DFT results

Crystal, System, Method, Shortest adsorbate-to-substrate Al–Ru bond distance [Å], Nearest-neighbor distance from adsorbate Al to surface Al [Å], Shortest adsorbate-to-substrate C–Ru bond distance [Å], Shortest adsorbate-to-substrate O–Al bond distance [Å], Shortest adsorbate-to-substrate O–Ru bond distance [Å], Longest intra-adsorbate Al-C bond length [Å]
Al(C2H5)2(acac) adsorbed on Al/Ru-terminated RuAl(110), acac: acetylacetonate, rev-vdW-DF2, 2.55, 2.73, 2.11, 1.95, 2.21, 2.23